With r2SCAN on r2SCAN+rVV10 geometries, we obtain for a surface O atom (bonded to O and 3 Hf; 2.2 Å below the adsorbate-free surface's top heavy atom) beside reacted F2 (split into 2 × F (on Hf)) on clean monoclinic HfO2(-111) surface (at a coverage of 0.76/nm²) (remark: other products may be lower) an O Bader charge (ground state) of -0.76 e. Calculations on Na incorporated on the Al sublattice in alpha-Al2O3 (charge -2, atom: O with 3 Al at 1.77 to 1.87 Å and 1 Na at 2.04 Å, 2.0 Å from the defect) with r2SCAN yield a net Bader charge on O in the ground state of -1.65 e and an O Bader charge variation ΔQ with respect to the perfect lattice of 0.03 e. With r2SCAN on r2SCAN+rVV10 geometries, we obtain for a surface O atom (bonded to H and 2 Sn; donating an H bond to O; 0.7 Å below the surface's top heavy atom; one of 6 alike) of hydroxylated rutile SnO2(110), with 4.7 terminal OH and 4.7 bridging OH per nm² an O Bader charge (ground state) of -1.30 e and a net Bader charge of the core-ionized oxygen atom, core-hole charge included of -0.83 e. Calculations on a surface O atom (bonded to H and Si, and to Zr of the adsorbate; 0.1 Å above the adsorbate-free surface's top heavy atom; one of 2 alike) beside intact adsorbed ZrF4 on hydroxylated α-cristobalite SiO2(101) (single silanols, 4.9 OH/nm²) (at a coverage of 0.61/nm²) with r2SCAN on r2SCAN+rVV10 geometries yield an O Bader charge (ground state) of -1.45 e, a net Bader charge of the core-ionized oxygen atom, core-hole charge included of -0.90 e and a CLS_max − CLS_min for O 1s over like atoms (initial state) of 0.21 eV. With r2SCAN, we obtain for Si incorporated on the Ga sublattice next to Si incorporated on the Ga sublattice in InGaZnO4 (indium gallium zinc oxide) (P2/m) (Ga/Zn row ordering, q = +2) a mean Bader charge on 2 O atoms at 1.4 Å from the defect centre of -1.50 e, a mean Bader charge on 4 O atoms at 2.4 Å from the defect centre of -1.49 e, a mean Bader charge on 4 Zn atoms at 2.8 Å from the defect centre of 1.34 e, a mean Bader charge on 2 O atoms at 3.4 Å from the defect centre of -1.49 e and a mean Bader charge on 2 Ga atoms at 3.6 Å from the defect centre of 1.93 e.